{"compound": "Ti6MoCu", "space_group": "I4/mmm", "system": "neutral Mo vacancy, 32-atom cell", "method": "r²SCAN+SOC", "density of states within about 0.4 eV of the Fermi level [states/eV per atom]": 1.268}
{"compound": "In₂GeGa₂Te₅", "space_group": "Cm, #8", "system": "substitutional aluminum impurity at the gallium site (site 2 of 2), substitution level 1/6", "method": "DFT (PBEsol)", "density of states within about 0.4 eV of the Fermi level [states/eV per atom]": 0.396}